DFT results

We ran r2SCAN on Sc₂Hf₃Fe₂ (C2/m) and found that its total DOS at the Fermi energy calculated with SOC is 0.83 per eV per atom and its spin-orbit-corrected cohesive energy E_coh is 5.05 eV/atom.
When MgIn₂Sn (P4/mmm) is calculated with r2SCAN, the total DOS at the Fermi energy calculated with SOC is 0.46 per eV per atom.